Simulation summary

compound, space group, case, functional, remark, result
tetragonal CoIr2Be, P4/mmm, -, DFT-r2SCAN, -, volumetric mass density 15.90 g cm⁻³; cohesive energy Ec 5.92 eV atom⁻¹; density of states at the Fermi level 0.613 per eV per atom
orthorhombic ZnMnO2, Pca21, -, r2SCAN+U, -, shear modulus G 32.1 GPa; E-modulus 89.3 GPa
CsMnIrH6, P213, -, DFT-r2SCAN, -, mean atomic volume 14 Å³ per atom
LaTiVO6, P-1, no spin, DFT-r2SCAN, -, volumetric mass density 4.37 g cm⁻³; cohesive energy Ec 6.57 eV atom⁻¹
BaP3, C2/m, -, "diffusion Monte Carlo on cohesion (with LDA's fixed nodes, against r2SCAN)", -, diffusion Monte Carlo correction to the cohesive energy -0.13 eV atom⁻¹
Mg3CoFeS5, P1, -, DFT-r2SCAN, -, bulk modulus B 65 GPa
TiSeF8, Immm, -, r2SCAN+rVV10, -, mean atomic volume 13 Å³ per atom
hexagonal ZnNbF6, P63/mmc, -, DFT-r2SCAN, -, calculated bandgap 0.8 eV
Y2CoSe2F4, Pm, -, r2SCAN+rVV10, -, mean atomic volume 16 Å³ per atom
CuRu3O8, Cmmm, -, r2SCAN+U, -, mean atomic volume 10 Å³ per atom
CuInXeBr4, P2/c, -, r2SCAN+rVV10, -, calculated smallest valence-to-conduction band separation at the same k-point 1.36 eV
orthorhombic CoAlB, Amm2, -, DFT-r2SCAN, -, maximum on-site magnetic moment 0.79 Bohr magnetons; magnetic polarization J 0.00 T; abs((N_↑ − N_↓)/(N_↑ + N_↓)) at EF 0.00 %; energy advantage of parallel spin alignment over the best alternative arrangement -6 meV per magnetic atom
hexagonal VNiB, P-62m, -, DFT-r2SCAN, -, formation energy from the elements -0.5 eV atom⁻¹
ZnInSbTe, R3m, -, r2SCAN+rVV10, -, total magnetic moment per atom 0.0 μB/atom
trigonal Ca(ClO4)2, P-3, -, DFT-r2SCAN, -, shear modulus G 7 GPa; E-modulus 17 GPa
cubic ordered Hf0.5Ti0.5, Pm-3m, (110) facet, DFT-PBEsol, -, surface energy σ 1.9 J m⁻²
Si2O3NH, P31, -, the RPA on the volume (on r2SCAN's orbitals), -, V0 (RPA) 11.34 Å³ per atom
Ni2InAlO5, Cm, -, r2SCAN+U, -, total magnetic moment per atom 0.1 μB/atom
tetragonal tungsten bronze K2TbNb5O15, -, (001) facet, DFT-r2SCAN, perhaps lowered by a distortion, surface energy σ 1.0 J m⁻²
CuIn5S8, F-43m, (100) surface, r2SCAN+rVV10, -, surface energy σ 0.5 J m⁻²
tetragonal Cs3RuO2, P42/mnm, -, DFT-r2SCAN, -, volumetric mass density 4.85 g cm⁻³; cohesive energy Ec 3.24 eV atom⁻¹
tetragonal Co8Sn, I4/mmm, -, DFT-PBEsol, -, shear modulus G 93 GPa; E-modulus 242 GPa
tetragonal NiFeN, P4/mmm, -, DFT-r2SCAN, -, shear modulus G 93 GPa; E-modulus 241 GPa
tetragonal CrTa8Nb7S8, P4mm, "double counting: fixed, bands: pbesol, kelvin: 600", PBEsol+DMFT at 600 K with a fixed double counting, -, "DMFT magnetic-ion character of the band-edge states (lesser of the two edge values, 0 if there is no gap or a broad band defines it) 0.00 %"